First-principles data

mullite-type PrMn2O5 was studied in r2SCAN+U (remark: 4f moments left out), where its net magnetic moment μ equals 0.00 μB/atom.